Within ωB97M-V/SMD//B3LYP-D4 with no outer waters, the aqueous [Te(C6H4O2)(OH)2] complex (seesaw, singlet, ligand bound by 2 phenolic O; ligand, in any protonation state: catecholate) is found to have a net atomic charge of tellurium from intrinsic atomic orbitals of 2.09 e, an intrinsic atomic orbital (IAO) charge of the catecholato ligand of -1.11 e, a mean q_IAO per OH ligand of -0.49 e and a charge of the most positive hydrogen atom in the intrinsic atomic orbital basis of 0.416 e.